Simulation summary

SnSi5 in P-3m1 (on the lattice of GeSi5) was studied in PBEsol, where its calculated band gap equals 0.00 eV.
Li2ThBi2 in P-3m1 (1 GPa) was studied in r2SCAN, where its hole mass (harmonic mean over directions) equals 0.290 m_e.
Within BEEF-vdW, Ga5AlN3As3 in P3m1 is found to have a density of states within about 0.4 eV of the Fermi level of 0.110 states/eV per atom.
Within CHGNet 0.3.0 (machine-learned potential), Ti2VTe4 in P-1 (+0.8% (001) biaxial strain) is found to have a volume of 24.3 Å³ per atom.
Within r2SCAN+SOC, CuAuSn in I4/mmm (ε = +3.6% along [100], all other strain components zero) is found to have a density of states within about 0.2 eV of the Fermi level of 0.302 states/eV per atom.
Within r2SCAN, K2SiBr6 in I4/m is found to have a median energy of the optical transitions of 8.523 eV.
Within PET-OMat-S (machine-learned potential), chalcopyrite cadmium tin phosphide in I-42d (-1% (100) biaxial strain) is found to have an energy relative to the unstrained cell of 1.236 meV/atom and a mean in-plane stress, positive in tension of -0.788 GPa.
Within r2SCAN, MoPd in Pmma (+3% (100) biaxial strain) is found to have a longest distance from Pd to its first shell of neighbours of 2.936 Å and a strain normal to the (100) plane of -1.923 %.
Within HSE06, Fe2Co3Al in C2/m is found to have a calculated band gap of 0.00 eV.
Within PET-OMat-S (machine-learned potential), BaMnAlIn2 in P4/mmm (remark: without LO-TO splitting) is found to have a top optical phonon of 364 cm⁻¹.
MnV5B8 in C2 was studied in PBEsol, where its density of states within about 0.4 eV of the Fermi level equals 0.473 states/eV per atom, its spin polarisation near the Fermi level equals 8.26 % and its largest spin moment on one atom equals 0.968 μB.
Within LDA, TlNbOBr4 in C2 is found to have a mean electron mass of 0.74 electron masses.
Sr2Ni4Si3 in I-4m2 was studied in LDA (remark: doubtful: it includes the strain energy of another functional's geometry), where its energy of formation equals -0.36 eV per atom.
Ge2H12B2N2 in P21/c (2 GPa) was studied in HSE06, where its calculated band gap equals 4.61 eV.
Within LDA, Cs2InI5 in P4/mmm is found to have a volume of 46.4 Å³ per atom.
Within WC, Li2Ba2AsBi in P-6m2 (remark: doubtful: it includes the strain energy of another functional's geometry) is found to have an energy of formation of -0.92 eV per atom.
Within r2SCAN, La6UO12 in R-3 ((0001) biaxial strain, ε_∥ = +1.5%, ε_⊥ = 0) is found to have an energy relative to the unstrained cell of 6.895 meV/atom and a mean in-plane stress, positive in tension of 4.225 GPa.
C18H16Se2 in P21/c was studied in rVV10, where its calculated smallest direct gap equals 2.402 eV.
Within PBE+U, FeRhF5 in C2/c is found to have an energy of formation of -2.14 eV per atom.
Hf3TiO8 in Pmmm (at 1.5 GPa) was studied in PBEsol, where its volume equals 10.2 Å³ per atom.
ZrW2Se4Te2 in P3m1 was studied in HSE06, where its calculated band gap equals 0.00 eV.
C2H8ClN5O in P-1 was studied in HSE06+D3(BJ), where its calculated band gap equals 5.87 eV.
Within r2SCAN, CaAgTeF in P4/nmm (+0.5% uniaxial strain along [001]) is found to have a mean electron mass of 0.26 electron masses.
PbGe2Si5 in Pmm2 (2 GPa) was studied in HSE06 (remark: doubtful), where its extinction coefficient at 589 nm equals 0.313.